formula	space group	system	theory	result
Zr2TiSi2	P4/mbm	(100) surface, 13.6 Å film	DFT-PBEsol	average DOS within approximately ±0.2 eV of the Fermi level 1.062 states/eV per atom
Ba4Ta2O9	P63/m, No. 176	Sc_Ta center, substituted fraction x = 1/4	BEEF-vdW	ΔE_sub 4.15 eV
Pt2Cu3Al2	R3m	-	PET-OMAD-S (machine-learned potential)	V/N 13.5 Å³ per atom
Ta8B15P	P-6m2	-	DFT-r2SCAN	lattice parameter a 6.244 Å; lattice constant c 6.731 Å